Task: estimate the r2SCAN on HSE06 geometries result for lithium on the aluminum site complexed with scandium on the aluminum site in aluminum nitride (charge -1, spin 1/2, about Cs symmetry, nucleus: N with 3 Al at 1.84 to 1.89 Å, 1 Li at 1.98 Å and 1 Sc at 2.78 Å, 3.35 Å from the atom with the most spin).
Answer: ¹⁴N NQCC 1.05 MHz and ∫(ρ↑ − ρ↓) dV over the atom's Voronoi cell 0.030 electrons